Task: estimate the mBEEF result for LiHg2InSe2S2 (P-4) (-1% biaxial strain in the (001) plane).
Answer: calculated energy gap 1.13 eV

Task: estimate the GW (G₀W₀@PBE) result for L10 TiRh (strained +4.5% in shear between [100] and [001]).
Answer: calculated energy gap 0.00 eV
In the lab, unstrained TiRh (phase not stated) shows a band gap of 0 eV (a metal, no gap).